Computed values

Calculations on Nb11Os (Immm) with SevenNet-0 (machine-learned potential) yield a volume of 17.9 Å³/atom.
With DFT-PBEsol, we obtain for orthorhombic RbNbSe<sub>3</sub> (#36) a volume of 27.4 Å³/atom.
With DFT-PBEsol, we obtain for monoclinic Pb<sub>2</sub>HgSn<sub>3</sub>Se<sub>6</sub> (#12) a volume of 26.6 Å³/atom.
Calculations on orthorhombic CdHgTe<sub>2</sub> (#31) (at 1 gigapascals) with DFT-HSE06 yield a volume of 34.5 Å³/atom.
Calculations on cubic NaLaAuBi (#216) with DFT-PBEsol yield a volume of 26.6 Å³/atom.
With r2SCAN-L, we obtain for Ge5Si (P3m1) a volume of 22.5 Å³/atom.
Calculations on orthorhombic GaAlBSb<sub>3</sub> (#44) with PBEsol+D3(BJ)-ATM yield a volume of 24.2 Å³/atom.
With r2SCAN+SOC, we obtain for ScCu2Au2Sn (Imm2) a volume of 17.1 Å³/atom.
With DFT-r2SCAN, we obtain for tetragonal SbTeO (#139) a volume of 22.2 Å³/atom.
With SevenNet-l3i5 (machine-learned potential), we obtain for tetragonal CuAlSnS<sub>4</sub> (#82) a volume of 22.5 Å³/atom.
Calculations on monoclinic Mg<sub>3</sub>VO<sub>4</sub> (#13) with DFT-PBEsol yield a volume of 9.3 Å³/atom.
With DFT (LDA), we obtain for cubic NbAl<sub>7</sub> (#225) a volume of 15.6 Å³/atom.
With DFT-r2SCAN, we obtain for orthorhombic Ga<sub>2</sub>BiSbO<sub>8</sub> (#65) a volume of 11.2 Å³/atom.
With r2SCAN+D3(BJ), we obtain for cubic Cs<sub>2</sub>NaZnF<sub>6</sub> (#225) (at 4 gigapascals) a volume of 14.9 Å³/atom.
Calculations on monoclinic Sc<sub>2</sub>BiTe (#12) with PET-OMAD-S (machine-learned potential) yield a volume of 25.2 Å³/atom.
With AM05, we obtain for layered perovskite Rb<sub>2</sub>MgF<sub>4</sub> (uniaxial [100] strain of +3%) a volume of 16.8 Å³/atom.